First-principles data

compound & space group & case & method & remark & result \\
\hline
orthorhombic BiVO4 & - & vanadium self-interstitial & r2SCAN with HSE06 band edges & further charges may be stable & (2+/1+) charge transition level below the CBM 0.73 eV \\
Ni2Mn3O8 & C2/m, No. 12 & - & r2SCAN meta-GGA & - & T_C 258 K; MFA critical temperature T_c 341 K; magnon stiffness constant D 298 meV Å²; A_ex 4.6 pJ/m \\